| Formula | Symmetry | System | Functional | Remark | Result |
|---|---|---|---|---|---|
| amorphous Ga2O3 | - | Ga atom (bonded to 5 O; 1.99 Å from the defect) at an O vacancy (charge +2; the missing O was bonded to 3 Ga; nearest metals Ga at 1.4 Å, Ga at 2.0 Å, Ga at 2.3 Å, Ga at 2.7 Å and Ga at 3.3 Å) | r2SCAN | such values missed their lab check; a learned potential made the glass | quadrupole coupling C_Q of ⁷¹Ga -16.2 MHz; field-gradient asymmetry η 0.67 |
| diffusion of H on interstitial sites along the (110) twin boundary in NiSi of MnP type | - | - | PBEsol | not checked against measurements | migration barrier (along [001]) 0.29 eV; migration barrier (along [1-10]) 0.29 eV; migration barrier in the easiest direction minus the bulk's -0.04 eV; migration barrier in the easiest direction minus the bulk's, plus the segregation energy -0.09 eV |
| amorphous indium silicon zinc oxide (In:Si:Zn = 3:1:2 in atomic ratio) with interstitial hydrogen | - | Fermi level at the conduction band minimum, against ½H2 | HISS | a learned potential made the glass; not checked against measurements | standard deviation over sites of the formation energy (charge +1) 0.32 eV; standard deviation over sites of the formation energy (charge -1, counting only the hydride at -1) 0.47 eV |
| amorphous indium-zinc oxide (5:1 In:Zn) | - | H atom (neighbours In at 1.80 Å (which has 4 O); nearest O at 2.40 and 2.69 Å; H at 1.46 Å) at two interstitial H from a split H2 (charge 0; as one H on metal and a hydroxyl; the metals nearest to either H are In at 1.8 Å, Zn at 2.3 Å, In at 2.6 Å, In at 2.8 Å and In at 3.2 Å) | HSE06 on r2SCAN geometries | such values missed their lab check, which had only other elements; a learned potential made the glass | quadrupole coupling C_Q of ²H 0.043 MHz; field-gradient asymmetry η 0.44 |
| thermal ALD of CuAl2 on Al/Cu-terminated θ-CuAl2(101) from Cu(hfac)2, then AlH(CH3)2 | - | doses: 10 Pa for 2 s then 100 Pa for 10 s, with 5 s purges, hfac: hexafluoroacetylacetonate | a mean-field microkinetic model on RPBE//rev-vdW-DF2 (worse than guessing on published processes) | this model missed its lab check; the precursor already loosens a ligand as it lands; the model has no sink for the precursor's carbon, so any that stays limits growth; saturation is unsure, as dense layers rebuild the surface; no growth of CuAl2, with solid C favoured; that may be false, as this functional puts deposition too far uphill; the co-reactant alone keeps depositing its own metal | net Al growth per cycle (100 °C) 0.00 atoms/nm²; net Cu growth per cycle (100 °C) 0.00 atoms/nm²; net Al growth per cycle (200 °C) 0.00 atoms/nm²; net Cu growth per cycle (200 °C) 0.00 atoms/nm²; net Al growth per cycle (300 °C) 0.00 atoms/nm²; net Cu growth per cycle (300 °C) 0.00 atoms/nm² |
| a free-standing (001) film of 2 cation layers cut from polar orthorhombic (Pca21) ZrO2 | - | polar axis c, 1×2 cell, with 1 × (O²⁻ added on the positive face and O²⁻ taken off on the negative face) per 53 Å² cell, faces named by its polarization as cut | r2SCAN on r2SCAN+rVV10 geometries | not checked against measurements; the film left that phase as it relaxed, and what it became depends on the search; rough, as the bare film leaves this phase | energy change from the bare film (per pair of charges put on the faces, negative if favorable) -1.019 eV |
| Ga–P bond oxidation in Ga(OH)$_2$(H$_2$O)-PH$_2$ (GaP cluster model) by aqueous H$_2$O$_2$ | - | 4 further explicit waters, etchant at 1 mol/L, multistep oxidation | PBE0-D3(BJ)/SMD//B3LYP-D4 | this method missed its lab check; the metal has fewer neighbors than in many solids, so may react far more easily than its film; the metal may hold too few waters; ωB97M-V's barriers on metals are below measured ones | Gibbs energy barrier at 25 °C (largest rise from the reactants or any minimum reached first) 96.4 kJ/mol; log10 of the Eyring rate per bond in s⁻¹ (25 °C, 1 mol/L of etchant) -4.1 |
| Mo3Al | Pm-3n | Ga on Mo's site | PBEsol on r2SCAN geometries | not checked against measurements | solution energy (against bulk Ga and bulk Mo) 1.28 eV |
| bare cubic TaN(100), distorted | - | O atom (in Cl4MoO; bonded to Mo, and to Ta of the surface) of reacted MoOCl4 (split into Cl4Mo (on N and Ta) and O (on Ta)), coverage 0.65 per nm² | r2SCAN+rVV10 | the thin slab distorts; the surface is metastable, as it has a lower form; other products may be lower | bond length O-Mo 2.13 Å; bond length O-Ta (to the surface) 1.79 Å; height above the adsorbate-free surface's top heavy atom 1.5 Å |
| clean Pd(111) single-crystal surface | - | ordered monolayer of the amine C8H19N (R-NH2 → RNH2*, R = octyl), 4.36 molecules per nm², 2 per cell | r2SCAN+rVV10 on rev-vdW-DF2 geometries | this kind of calculation missed its lab check; r2SCAN+rVV10's magnetism here may be an artefact; such changes were mostly too negative | change in work function on coating -2.93 eV |
| cubic C | Fd$\bar{3}$m | substitutional Ni impurity (Ni$_{\mathrm{C}}$), charge -2, spin 1, about C3v symmetry, nucleus: C with 4 C at 1.48 to 1.56 Å, 2.51 Å from the atom with the most spin, mean of 3 alike | r2SCAN on HSE06 geometries | - | net spin on the atom (in its Voronoi cell) 0.013 electrons |
| oxygen vacancy with incorporated sulfur near the interface between amorphous SiO$_2$ and the amorphous InGaZnO$_4$ beneath it | - | 6.4 Å into the amorphous InGaZnO4 from interface 1 | HISS | one site in one model; a metastable level in HSE06; includes a wider rearrangement of the stack; an unsure charge correction; the same calculation in HSE06 missed its lab check | transition level above valence band of amorphous InGaZnO4 (+3/+2) 1.37 eV |
| 2H-MoS$_2$ | - | C substitutional on S (C$_{\mathrm{S}}$) | DD-RSH-CAM | - | emission width at 300 K (hole capture at charge -1) 0.19 eV |
| Ni2Al3 | P-3m1 | dissolved Cu, rich limits set by the pure elements or spontaneous vacancies, ignoring other compounds | optB86b-vdW on r2SCAN geometries | the same calculation in r2SCAN missed its lab check; this route is in doubt | equilibrium activation energy of diffusion by Al vacancies, from its most stable site (Ni-rich) 2.89 eV; equilibrium activation energy of diffusion by Al vacancies, from its most stable site (Al-rich) 5.90 eV |
| interstitial H in amorphous In-Ga-Sn oxide (In:Ga:Sn = 4:1:1) | - | charge +1, as a hydroxyl whose O is bonded to In at 2.15 Å, In at 2.21 Å, In at 2.60 Å, with the next O 1.63 Å from H | r2SCAN | a learned potential made the glass; this method's wavenumbers just missed their lab check | harmonic O-H stretch wavenumber 2985 cm-1; O-H bond length 1.001 Å; Bader charge of H 0.62 e |
| amorphous indium-zinc oxide (1:1 In:Zn) | - | O atom (bonded to 2 In and 2 Zn at 1.99 to 2.17 Å), defect-free, quenched sample 6 | r2SCAN with semicore states | such values missed their lab check; a learned potential made the glass; the sign means little, as η is near 1 | quadrupole coupling C_Q of ¹⁷O -2.73 MHz |